Computed values

| Crystal | Symmetry | System | Method | Remark | Result |
|---|---|---|---|---|---|
| Pt2Si | I4/mmm | Pt on Si's site paired with one Si vacancy | r²SCAN | this method missed its lab check on diffusion in compounds; a lower path may exist | in-plane migration energy Em (⊥ c) 2.45 eV; Q⊥c (formation plus migration), stoichiometric crystal at 300 °C 6.63 eV; migration barrier along c 2.68 eV; activation enthalpy for diffusion parallel to c, ΔHf + ΔHm, at stoichiometry and 300 °C 6.86 eV |
| ZnInGaO4 | R3m | Ti on In's site, with the pure elements as reservoirs | HSE | a hybrid suits this metal reservoir poorly; not checked against measurements | defect formation energy with EF halfway between the VBM and CBM -4.88 eV; most stable charge state with the Fermi level at midgap 1 e; defect formation energy of the +1 charge state for EF at the valence band edge -6.40 eV |
| m-Hf₀.₅Zr₀.₅O₂ (-111) slab in vacuum (P21/c, 4 cation layers) | - | alternating Hf and Zr planes, bare surfaces | one-shot HSE06 on r2SCAN+rVV10 orbitals and geometries | this method missed its lab check; the k-mesh can miss a band edge | ionization energy from the bulk VBM averaged over both surfaces 7.94 eV |
| H-passivated Si(100)-(2×1), each dimer atom bonded to one H | - | reaction Si-H* + SiMe3Cl → Si-Cl* + SiHMe3 (ligand's swap with surface hydrogen), lateral cell area of 1.18 nm² | r2SCAN+rVV10 | the saddle covers only part of the step | d(Si–Cl) at the TS (bond formed) 3.33 Å; d(Si–H) at the TS (bond formed) 1.65 Å; transition-state interatomic distance of the Si–H bond broken in the reaction 1.59 Å; transition-state interatomic distance of the Si–Cl bond broken in the reaction 2.84 Å; νi(TS), lower bound 89 cm^-1 |